First-principles data

Formula  Space group  Case  Functional  Result
spinel iron orthogermanate  -  -  r²SCAN+U  theoretical Kane energy at the minimum direct band gap 0.00 eV; theoretical offset of the absorption edge above E_g 1.14 eV; birefringence (λ = 589 nm) 0.014; refractive index n (λ = 589 nm) 2.15
HfVO4  C2/m  -  r²SCAN+U  theoretical Kane energy at the minimum direct band gap 0.01 eV; theoretical offset of the absorption edge above E_g 0.11 eV; birefringence (λ = 589 nm) 0.343; refractive index n (λ = 589 nm) 2.22
ordered Mg0.5Hg0.5Se  Pmn21, orthorhombic  -  r²SCAN  theoretical Kane energy at the minimum direct band gap 2.64 eV
O-form phosphorus pentoxide  -  -  r²SCAN  theoretical Kane energy at the minimum direct band gap 0.01 eV
Lu2Mo3O12  Pbcn  -  r²SCAN  theoretical Kane energy at the minimum direct band gap 0.19 eV
Ruddlesden–Popper O7Sr3V2  -  -  r²SCAN+U  theoretical Kane energy at the minimum direct band gap 0.00 eV; theoretical offset of the absorption edge above E_g 1.96 eV; birefringence (λ = 589 nm) 0.214; refractive index n (λ = 589 nm) 2.61
rhombohedral bismuth ferrite  R3c, rhombohedral  gap: G0W0, wavelength: 193, thickness: 500  r²SCAN  theoretical Kane energy at the minimum direct band gap 0.01 eV
Hg2CdTe3  Imm2  -  r²SCAN  theoretical Kane energy at the minimum direct band gap 11.75 eV
wurtzite ZnS  P63mc  gap: G0W0, wavelength: 589, thickness: 500  r²SCAN  theoretical Kane energy at the minimum direct band gap 7.08 eV
Be4CdTe5  I-4, tetragonal  gap: HSE06, wavelength: 589, thickness: 500  r²SCAN  theoretical Kane energy at the minimum direct band gap 0.09 eV
Mg2O3V  P-3m1, trigonal  -  r²SCAN+U  theoretical Kane energy at the minimum direct band gap 0.00 eV; theoretical offset of the absorption edge above E_g 0.93 eV; birefringence (λ = 589 nm) 0.141; refractive index n (λ = 589 nm) 2.02
Ca2MnWO6  P21/c  -  r²SCAN+U  theoretical Kane energy at the minimum direct band gap 0.00 eV; theoretical offset of the absorption edge above E_g 0.10 eV; birefringence (λ = 589 nm) 0.055; refractive index n (λ = 589 nm) 2.45